Simulation summary

formula  space group  method  result  experiment
HfSnO4  Pmn21  Boltzmann equation in the hybrid HSE06  relative coherence contribution to the lattice thermal conductivity at room temperature (BTE, HSE06) 1.50 %; κL,max/κL,min at room temperature (HSE06, BTE) 1.96; smallest eigenvalue of the HSE06 κl tensor at room temperature 17.3 W/m-K; average phonon linewidth as a percentage of frequency at room temperature from a BTE calculation at the HSE06 level 1.06 %; direction-averaged lattice thermal conductivity κ_lat at room temperature from the HSE06 phonon BTE 23.41 W/m-K  -
Ga3AlP4  P-43m  Boltzmann equation in the hybrid HSE06  relative coherence contribution to the lattice thermal conductivity at room temperature (BTE, HSE06) 0.34 %; κL,max/κL,min at room temperature (HSE06, BTE) 1.00; smallest eigenvalue of the HSE06 κl tensor at room temperature 62.0 W/m-K; average phonon linewidth as a percentage of frequency at room temperature from a BTE calculation at the HSE06 level 0.56 %; direction-averaged lattice thermal conductivity κ_lat at room temperature from the HSE06 phonon BTE 62.15 W/m-K  -
HfZrTa2O9  C2/m  Boltzmann equation in the hybrid HSE06  relative coherence contribution to the lattice thermal conductivity at room temperature (BTE, HSE06) 17.14 %; κ_lat anisotropy (most conductive over least conductive direction) at room temperature in HSE06 2.6; smallest eigenvalue of the HSE06 κl tensor at room temperature 2.55 W/m-K; HSE06 average phonon linewidth-to-frequency ratio at room temperature 2.9 %; direction-averaged lattice thermal conductivity κ_lat at room temperature from the HSE06 phonon BTE 4.25 W/m-K  -
La2W2O9  P-1  Boltzmann equation in the hybrid HSE06  relative coherence contribution to the lattice thermal conductivity at room temperature (BTE, HSE06) 22.75 %; κL,max/κL,min at room temperature (HSE06, BTE) 1.67; lowest directional lattice thermal conductivity at room temperature from the Boltzmann transport equation with HSE06 1.50 W/m-K; average phonon linewidth as a percentage of frequency at room temperature from a BTE calculation at the HSE06 level 2.93 %; κl,avg (HSE06, T = 300 K) 2 W/m-K  -
Rb3Ca2VMo2O12  C2  Boltzmann equation in the hybrid HSE06  relative coherence contribution to the lattice thermal conductivity at room temperature (BTE, HSE06) 49.95 %; κL,max/κL,min at room temperature (HSE06, BTE) 1.28; lowest directional lattice thermal conductivity at room temperature from the Boltzmann transport equation with HSE06 0.75 W/m-K; average phonon linewidth as a percentage of frequency at room temperature from a BTE calculation at the HSE06 level 4.61 %; κl,avg (HSE06, T = 300 K) 0.84 W/m-K  -
Sn2GeSi  I-42d  Boltzmann equation in the hybrid HSE06  relative coherence contribution to the lattice thermal conductivity at room temperature (BTE, HSE06) 0.37 %; κL,max/κL,min at room temperature (HSE06, BTE) 1.05; lowest directional lattice thermal conductivity at room temperature from the Boltzmann transport equation with HSE06 59.80 W/m-K; average phonon linewidth as a percentage of frequency at room temperature from a BTE calculation at the HSE06 level 0.36 %; κl,avg (HSE06, T = 300 K) 61.9 W/m-K  -
CaZr(AsO4)2  I-4m2  Boltzmann equation in the hybrid HSE06  relative coherence contribution to the lattice thermal conductivity at room temperature (BTE, HSE06) 4.38 %; κL,max/κL,min at room temperature (HSE06, BTE) 1.49; lowest directional lattice thermal conductivity at room temperature from the Boltzmann transport equation with HSE06 7.24 W/m-K; average phonon linewidth as a percentage of frequency at room temperature from a BTE calculation at the HSE06 level 1.57 %; κl,avg (HSE06, T = 300 K) 8.42 W/m-K  -
GaN  R3m  Boltzmann equation in the hybrid HSE06  relative coherence contribution to the lattice thermal conductivity at room temperature (BTE, HSE06) 0.13 %; κL,max/κL,min at room temperature (HSE06, BTE) 1.05; lowest directional lattice thermal conductivity at room temperature from the Boltzmann transport equation with HSE06 184.78 W/m-K; average phonon linewidth as a percentage of frequency at room temperature from a BTE calculation at the HSE06 level 0.17 %; κl,avg (HSE06, T = 300 K) 191.0 W/m-K  GaN (P63mc): thermal conductivity = 2 W/(cm K), or 200 W/(m K) (300 K)